Computed values

Q: What does r²SCAN+rVV10 give for Hf5Pt2Cu3In3Pb2 (space group Cm, no. 8)?
A: The density ρ is 12.09 g/cm³, the decomposition energy ΔEd (compound minus competing phases) is 53 meV per atom and the cohesion energy is 5.26 eV per atom.

Q: What does r2SCAN meta-GGA give for MgZr3C2N2 (space group R-3m, no. 166)?
A: The density ρ is 5.90 g/cm³, the decomposition energy ΔEd (compound minus competing phases) is 53 meV per atom, the cohesion energy is 6.71 eV per atom and the DOS at EF is 0.09 per eV per atom.

Task: estimate the r2SCAN meta-GGA result for Zr5Cd2B8 (space group P-3m1, no. 164).
Answer: density ρ 6.73 g/cm³, decomposition energy ΔEd (compound minus competing phases) 11 meV per atom, cohesion energy 6.21 eV per atom and DOS at EF 0.17 per eV per atom

Task: estimate the r²SCAN+U result for NiRh3O8 (space group Fmmm, no. 69).
Answer: density ρ 6.72 g/cm³, decomposition energy ΔEd (compound minus competing phases) 42 meV per atom and DOS at EF 0.37 per eV per atom

Task: estimate the DFT-LDA result for V7Ru8Ga7 (space group Cmmm, no. 65).
Answer: density ρ 9.51 g/cm³, decomposition energy ΔEd (compound minus competing phases) 90 meV per atom and DOS at EF 0.49 per eV per atom

Q: What does r2SCAN meta-GGA give for K6Sc7Zr14O14N14 (space group R3)?
A: The density ρ is 5.16 g/cm³, the decomposition energy ΔEd (compound minus competing phases) is 44 meV per atom, the cohesion energy is 6.48 eV per atom and the DOS at EF is 0.12 per eV per atom.

Task: estimate the DFT (PBEsol) result for fcc La (space group Fm-3m).
Answer: density ρ 6.87 g/cm³, decomposition energy ΔEd (compound minus competing phases) 0 meV per atom and DOS at EF 1.92 per eV per atom
When it is measured, the density is 6.19 g/cm³ (β (fcc, A1), phase stable above 310 C).

Q: What does r2SCAN meta-GGA give for ZrNi2Zn3 (space group Imm2)?
A: The density ρ is 8.15 g/cm³, the decomposition energy ΔEd (compound minus competing phases) is 21 meV per atom, the cohesion energy is 3.57 eV per atom and the DOS at EF is 0.24 per eV per atom.